DFT results

Within transition-state theory on r²SCAN+rVV10, the reaction O-H* + Mo(MeCp)(CO)2(NO) → O-Mo(CO)2(NO)* + MeCpH (Mo(MeCp)(CO)2(NO) = dicarbonyl(methylcyclopentadienyl)(nitrosyl)molybdenum) on amorphous SiO2 with 4.1 OH per nm² (1.45 nm² cell, gas at 10 Pa) (remark: not checked against measurements; one patch of a glass that a learned potential made; the slab has a lower form) is found to have a Arrhenius activation energy of desorption of the gaseous product (250 °C) of 0.88 eV, a log10 of the prefactor of desorption of the gaseous product in s⁻¹ (250 °C) of 17.6 and a log10 of the rate constant of desorption of the gaseous product in s⁻¹ (250 °C) of 9.1.